| Formula | Symmetry | Case | Method | Remark | Result |
|---|---|---|---|---|---|
| first transition state in the aqueous cleavage of the Ta-O bond of TaO(OH)2-OTaO(OH)2 (a cluster model of Ta2O5) by two HF | - | 3 further explicit waters, etchant at 1 mol/L, its parts already together, a path on which the metal first binds the new group; at this point: Ta-F forms and H transfer | B3LYP-D4/C-PCM | - | d(Ta–O) for the bond to the leaving group 1.928 Å; imag. freq. (abs. value) 105 1/cm; d(Ta–F) of the forming bond 3.208 Å; angle between the incoming and leaving groups at the reaction center 74 deg |
| a-InGaZnO (In:Ga:Zn = 2:1:1) | - | In atom (neighbours O at 2.05, 2.12, 2.19 and 2.24 Å; H at 1.89 and 1.94 Å; nearest metal Zn at 2.96 Å; 1.83 Å from the defect) at an O vacancy holding two H (charge +1; as two H on metals; the missing O was bonded to 1 In, 1 Ga and 2 Zn; nearest metals In at 1.8 Å, Zn at 2.2 Å, Zn at 2.2 Å, Ga at 2.3 Å and Zn at 3.5 Å) | DFT (r2SCAN) | a learned potential made the glass; the structure isn't a minimum in HSE06; this form is never the stable one in HSE06 | l = 0 component of the spin population in the atom's PAW augmentation sphere -0.013 electrons; l = 1 projected spin population in the atom's PAW augmentation sphere -0.007 electrons; d-orbital spin population in the atom's PAW sphere 0.023 electrons |
| wurtzite AlN doped with 8.33% Er on the cation sites | - | 0 GPa, Al44Er4N48 quasirandom supercell, single configuration, one polar domain | r2SCAN+rVV10 | not checked against measurements | 33 component of the piezoelectric stress tensor e 1.69 C/m2; 31 component of the piezoelectric stress tensor e -0.65 C/m2; 15 component of the piezoelectric stress tensor e -0.32 C/m2; thin-film piezoelectric stress constant e31,f (clamped) -1.25 C/m2 |
| gas-phase dissociation WF6(SMe2) → WF5(SMe2) + F | - | - | r2SCAN-D4//ωB97X-D3(BJ) | not checked against measurements | D_0 4.30 eV |
| 1T-HfS2 | P-3m1 | interstitial Li, in the growth that favours it most, with chemical potentials relative to the elements of -1.66 eV for Li | r2SCAN+rVV10 with HSE06 band edges + a hydrogenic model with r2SCAN's band mass | a lower state may be missing; not checked against measurements | defect formation energy at the valence band maximum (q = 0) 0.18 eV |
| C-doped GaAs (F-43m, 6.25% of Ga sites substituted, 1.4×10²¹ cm⁻³) | - | periodic neutral impurities, r2SCAN lattice of the undoped host, spin-orbit coupling neglected | DFT (r2SCAN) | not checked against measurements; its carriers are neither clearly free nor bound | ΔEV on doping (host-core aligned) -0.057 eV; spectral weight PKm(k) of the valence band edge state 93 %; C character at the top of the valence band 1.1 % |
| Cl/Ge(001)-(2×1) | - | reaction Si (second layer) + Ge (top layer) → Si (top layer) + Ge (second layer) (direct exchange between the top two layers; the two bonded atoms swap places directly, with no adatom or vacancy to help), cell cross-section 2.56 nm² parallel to the surface | RPBE//r2SCAN+rVV10 | not checked against measurements | energy change of the reaction -0.33 eV |
| the reaction PO* → O* + P* on Si-terminated IrSi(011) (axes b < a < c) | - | - | RPBE//rev-vdW-DF2 | - | transition-state energy relative to the adsorbed reactant 1.27 eV |
| wurtzite ZnO doped with 4.17% Ca on the cation sites | - | σ = 0, Zn46Ca2O48 SQS (one configuration), homogeneous P reversal, wurtzite → h-BN-like → inverted wurtzite | r2SCAN+rVV10 | - | volume per cation at the transition state 22.75 Å3; c/a ratio at the transition state 1.299; calculated energy gap (at the transition state) 1.50 eV |
| amorphous Al2O3 with 7.2 OH per nm² | - | HfCl4 adsorbed on a full inhibitor layer of bis(dimethylamino)dimethylsilane (bound by SiMe2(NMe2)2 + H* → SiC4H12N* + C2H7N; 1.8 per nm²), less one molecule per cell,, 1.11 nm² cell, gas at 10 Pa | transition-state theory on HSE06-D3(BJ)//r2SCAN+rVV10 | not checked against measurements; one patch of a glass that a learned potential made; the slab has a lower form; with estimated vibrations | log10 of the fractional coverage of physisorbed or chemisorbed intact molecules in equilibrium with the gas at 250 °C, not counting reactions 0.0 |
| hydroxylated α-cristobalite SiO2(101) with 4.9 single silanols per nm² | - | reaction O-SiMe2(NMe2)* + OH → O-SiMe2(NMeCH2)* + H2O (hydrogen abstraction by a radical; following O-H* + SiMe2(NMe2)2 → O-SiMe2(NMe2)* + HNMe2; the grafted Si is bonded to one O of the surface), cell cross-section 1.63 nm² parallel to the surface | ωB97M-V//r2SCAN+rVV10 | not checked against measurements; no saddle was found | Ea,overall incl. desorption (largest energy increase from any state to a later one) 0.23 eV |
| gas-phase reaction TaEt5 → TaEt4 + Et | - | - | a collision-limit estimate on r2SCAN-D4//PBE0-D3(BJ) | not checked against measurements | log10(k∞,max/s⁻¹) at 200 °C -0.7; log10(k∞,max/s⁻¹) at 300 °C 3.0; log10(k∞,max/s⁻¹) at 400 °C 5.6 |
| gas-phase reaction AsF → As + F | - | - | PBE0-D3(BJ) | - | bond dissociation enthalpy at 298 K 405.1 kJ/mol; ΔrS(298 K, 1 bar) 96 J/(mol K) |
| single Ni adatom on clean NiSi(010) (Pnma setting with b as the shortest axis) | - | - | transition-state theory on r2SCAN+rVV10 | this method missed its lab check on barriers; the thin slab distorts; the surface is metastable, as it has a lower form | Γ_hop per path in the second easiest direction at 25 °C 3.8e-27 s⁻¹; Γ_hop per path in the second easiest direction at 100 °C 3e-19 s⁻¹; Γ_hop per path in the second easiest direction at 250 °C 3.1e-10 s⁻¹; Γ_hop per path in the second easiest direction at 400 °C 3e-05 s⁻¹ |
| Al3Ta | #139 | Al_{Ta}, TiAl3 prototype, Pearson symbol tI8 | PBEsol + dilute-defect thermodynamics | not checked against measurements | Arrhenius formation energy at 300 °C at exact stoichiometry 2.23 eV; Arrhenius formation energy at 300 °C in Al-rich material (0.2 at.% excess Al) 0.51 eV; Arrhenius formation energy at 300 °C in Ta-rich material (0.2 at.% excess Ta) 3.52 eV |
| polar o-HfO2 co-doped on the cation sublattice with Al (3.12%) and Ta (3.12%) | - | zero pressure, one Hf30AlTaO64 SQS | DFT-LDA | not checked against measurements | bulk modulus (Voigt–Reuss–Hill average) 231 GPa; GH 117 GPa |